Calculated properties

Hf1 Mg1 O6 Sc1 Ti1 [R3]
functional: r2SCANh
formation energy: -3.49 eV/atom

Fe2O3 [Imma]
functional: HSE
formation energy: -1.74 eV/atom
measured: Fe2O3 (R-3c): formation enthalpy = -824.2 kJ/mol, or -1.708 eV/atom

ScNbOSe3 [R-3m]
functional: r2SCAN+rVV10
formation energy: -1.67 eV/atom

Cu3 La1 O6 [P-3m1]
functional: r²SCAN
formation energy: -1.36 eV/atom

Ti3Ni3As [Pmm2], no spin
functional: r²SCAN
formation energy: -0.64 eV/atom

Se6 Sn2 Zr1 [C2/c]
functional: r2SCAN+rVV10
formation energy: -0.69 eV/atom

β-NaFeO₂
functional: HSE
formation energy: -1.80 eV/atom
measured: formation enthalpy = -698.3 kJ/mol (orthorhombic, 298 K)

As1 Co1 Ga1 O3 Sr2 [P4/nmm]
functional: r²SCAN
formation energy: -2.05 eV/atom

Au2 Tc1 Tl5 [P321]
functional: r²SCAN
formation energy: 0.02 eV/atom

ordered TlSbTe₀.₂₅S₁.₇₅ [P1]
functional: vdW-DF-cx
formation energy: -0.30 eV/atom

cubic ZnO₂
functional: r2SCAN+U
formation energy: -0.99 eV/atom
measured: formation enthalpy = -300 kJ/mol

CuWO4 [I41/a]
functional: r2SCAN+U
formation energy: -1.64 eV/atom
measured: CuWO4 (P-1): formation enthalpy = -1105 kJ/mol (298 K)